Task: estimate the rev-vdW-DF2 result for SiH4 adsorbed on Si-terminated C54-TiSi2(111) precovered with 4.4 CH3CH(CH3)O per nm² (1.36 nm² cell) (remark: the search may have missed a lower arrangement of the layer; a rough estimate, and no saddle).
Answer: energy barrier for the molecule to penetrate the adlayer, relative to the gas phase 0.42 eV

Q: What does r2SCAN+rVV10//rev-vdW-DF2 give for Al(CH3)3* on CH3-precovered Mo(110), 7.1 CH3 nm⁻² (in-plane cell area 1.12 nm²) (remark: a rough estimate, and no saddle; the path's top lies elsewhere)?
A: The energy barrier for the molecule to penetrate the adlayer, relative to the gas phase is 0.23 eV.

Q: What does r2SCAN+rVV10//rev-vdW-DF2 give for Al(CH3)3 on Al/Ni-terminated NiAl(110) with 8.5 preadsorbed CO per nm² (in-plane cell area 0.94 nm²) (remark: a rough estimate, and no saddle)?
A: The energy barrier for the molecule to penetrate the adlayer, relative to the gas phase is 1.02 eV.

Q: What does RPBE//rev-vdW-DF2 give for Al(CH3)2Cl adsorbed on the CH3-precovered Al-terminated θ-CuAl2(001) surface (6.8 CH3/nm²) (in-plane cell area 1.46 nm²) (remark: a rough estimate, and no saddle)?
A: The energy barrier for the molecule to penetrate the adlayer, relative to the gas phase is 1.61 eV.